DFT results

[r²SCAN] (010) BaLaAlO4 surface (P212121, orthorhombic), outermost layer a half layer of La2O2, subsurface BaO, pattern: 1 of 2 that end so, from the bulk band edges: ionisation energy = 4.32 eV
[r²SCAN] (102) bismuth copper selenium oxide surface (P4/nmm, tetragonal), outermost layer CuO, subsurface Se, from the bulk band edges: ionisation energy = 4.49 eV